With HSE06 ΔSCF on r2SCAN geometries, we obtain for interstitial Zn paired with an Ag dopant on a Zn site in OZn (charge +1, atom: Ag with 5 O at 2.12 to 2.59 Å and 5 Zn at 2.40 to 2.66 Å, part of the defect) (remark: such values missed their lab check, which had only other elements) an Ag 3d core-level binding energy shift relative to substitutional Ag on the Zn site in charge state -1 of 2.46 eV.
Calculations on an Ag interstitial in monoclinic HfO2 (charge +1, atom: Ag with 6 O at 2.13 to 2.64 Å and 3 Hf at 2.57 to 2.84 Å, part of the defect) with PBEsol ΔSCF on r2SCAN geometries (remark: such values missed their lab check, which had only other elements) yield an Ag 3d core-level binding energy shift relative to substitutional Ag on the Hf site in charge state -3 of 3.38 eV.
Calculations on an Ag interstitial in alpha-quartz O2Si [P3221, no. 154] (charge +1, atom: Ag with 6 O at 2.23 to 2.61 Å, part of the defect) with PBEsol ΔSCF on r2SCAN geometries (remark: such values missed their lab check, which had only other elements; less sure, as charge may have moved towards the hole) yield an Ag 3d core-level binding energy shift relative to substitutional Ag on the Si site in charge state -1 of 0.53 eV.